Computed values

According to hybrid DFT (HSE06), CrMn2S6Si (space group No. 146) (on the lattice of Mn2CrGeS6) has an average DOS within approximately ±0.2 eV of the Fermi level of 0.209 states/eV per atom, a spin polarization near E_F of 100 % and a maximum spin magnetic moment on a single atom of 4.370 μB. According to DFT (LDA), SrO4 (space group C2/c) (+2.4% shear strain between [100] and [010]) has an average DOS within approximately ±0.2 eV of the Fermi level of 0.999 states/eV per atom, an energy relative to the unstrained structure of 0.495 meV/atom and a shear stress τ of 0.639 GPa.